r²SCAN predicts that an O atom (bonded to 1 In, 1 Ga and 1 Zn; to 1 In, 1 Ga and 2 Zn without the defect; 1.73 Å from the defect) at interstitial H (charge -1; as a hydroxyl; nearest metals Zn at 2.4 Å, Zn at 2.4 Å, Zn at 2.5 Å, Zn at 2.5 Å and Ga at 2.6 Å) in low-density a-InGaZnO₄ (ρ = 4.75 g/cm³) (remark: such values missed their lab check; a learned potential made the glass; it may ionize in a larger cell; metals trap two of the electrons, and in HSE06 such forms are almost never as stable as charge +1) has a ¹⁷O C_Q of -3.51 MHz and an electric field gradient asymmetry parameter of 0.45.